Computed values

A periodically ordered alloy containing 1 Ca_Al per 8 Al lattice sites in aluminium nitride (space group P63mc, no. 186) (wurtzite structure, neutral Al7CaN8 cell of symmetry Cm, in tension along [0001], other stresses relaxed) was studied in DFT-r2SCAN (remark: the cell distorts with no load, and only one orientation of that was followed), where its total magnetisation of a 16-atom cell strained 11.7% in tension equals 1 μB, its total magnetisation of a 16-atom cell strained 12.2% in tension equals 1 μB, its total magnetisation of a 16-atom cell strained 12.5% in tension equals 1 μB and its total magnetisation of a 16-atom cell strained 12.8% in tension equals 1 μB.
Within DFT-PBEsol, cubic elemental iron (space group Im-3m, no. 229) (shear plane (112), shear direction [-1-11], remaining stresses zero) is found to have a μ_tot per 1-atom cell (shear strain γ = 17.5%) of 2.18 μB, a μ_tot per 1-atom cell (shear strain γ = 19%) of 2.18 μB, a μ_tot per 1-atom cell (shear strain γ = 21%) of 2.19 μB and a μ_tot per 1-atom cell (shear strain γ = 24.5%) of 2.21 μB.